DFT results

At the r2SCAN level, HfMoCN [P-6, no. 174] (under 12 GPa pressure) shows a lattice constant a of 5.218 Å, a lattice constant c of 5.798 Å, a density of 10.95 g/cm³, a mean distance to the nearest neighbour of 2.075 Å, a shortest distance from N to its first shell of neighbours of 2.093 Å and a longest distance from N to its first shell of neighbours of 2.180 Å.
At the PBEsol level, a sheet of BSb shows an electron affinity of 4.25 eV.